First-principles data

formula & functional & remark & log10[k∞(200 °C)/s⁻¹] & log10[k∞(300 °C)/s⁻¹] & log10[k∞(400 °C)/s⁻¹] \\
\hline
gas-phase reaction Ti(tBu)(OMe)3 → TiH(OMe)3 + Me2C=CH2 & transition-state theory on CCSD(T)//PBE0-D3(BJ) & not checked against measurements & -4.6 & -1.4 & 0.8 \\
gas-phase reaction TiCl3(StBu) → TiCl3(SH) + Me2C=CH2 & transition-state theory on r2SCAN-D4//ωB97M-V & not checked against measurements; a lower saddle may have been missed & -1.0 & 1.6 & 3.4 \\
gas-phase reaction TiHBr3 → TiBr2 + HBr & transition-state theory on ωB97M(2)//PBE0-D3(BJ) & not checked against measurements; the functionals disagree widely; the products need a change of spin & -11.0 & -6.6 & -3.5 \\
gas-phase reaction NiHCl → Ni + HCl & transition-state theory on PBE0-D3(BJ) & not checked against measurements; the saddle lies below the separated products; a ground state's spin is unsure & -4.4 & -1.2 & 0.9 \\
the gas-phase reaction ScEt3 → ScHEt2 + C2H4 & transition-state theory on ωB97M(2)//PBE0-D3(BJ) & not checked against measurements; the saddle lies below the separated products & 3.3 & 4.9 & 6.1 \\
gas-phase reaction BiH2(OMe) → BiH + MeOH & transition-state theory on CCSD(T)//PBE0-D3(BJ) & not checked against measurements; the products need a change of spin & -3.0 & -0.1 & 1.9 \\
the gas-phase reaction Ge(NMe2)4 → GeH(NMe2)3 + MeN=CH2 & transition-state theory on PBE0-D3(BJ) & not checked against measurements & -19.4 & -13.5 & -9.4 \\
gas-phase reaction SnH3(OiPr) → SnH2 + iPrOH & transition-state theory on ωB97M-V//PBE0-D3(BJ) & not checked against measurements & -8.9 & -5.0 & -2.3 \\